Computed values

| compound | case | functional | remark | result |
|---|---|---|---|---|
| free-standing cubic (P-43m) HfO2(111) slab with 3 cation layers | symmetry-restricted, without adsorbates | PBEsol on r²SCAN+rVV10 geometries | not checked against measurements; keeps its phase only while its symmetry is held | surface energy γ (mean of both faces) 1.17 J/m2; ΔE vs. bulk monoclinic (P21/c) 698.2 meV per cation; abs(E_vac(top face) − E_vac(bottom face)) 0.03 eV |
| unsupported (011) nanosheet comprising 8 cationic layers of orthorhombic Pca21-ZrO2 | polar axis c, in-plane lattice relaxed, with areas as cut, with 1 × (OH⁻ added on the positive face and H⁺ added on the negative face) per 38 Å² cell | PBEsol on r²SCAN+rVV10 geometries | not checked against measurements | surface energy γ (mean of both faces, relative to the crystal and free H2O at 0 K) 1.00 J/m2; formation energy relative to monoclinic P21/c bulk and gas-phase H2O at 0 K 347.3 meV per cation; E_rel of the parent crystal (reference: bulk monoclinic P21/c) 52.3 meV per cation |
| unsupported 5-cation-layer Hf0.5Zr0.5O2 (111) slab cleaved from the monoclinic P21/c phase | alternating Hf and Zr planes, 4 H2O adsorbed per 49 Å² cell on each surface | PBEsol on r²SCAN+rVV10 geometries | the same calculation in r2SCAN+rVV10 missed its lab check | surface energy γ (mean of both faces, relative to the crystal and free H2O at 0 K) -0.23 J/m2; mean H2O uptake energy per molecule, relative to the adsorbate-free film (negative if downhill) -1.204 eV |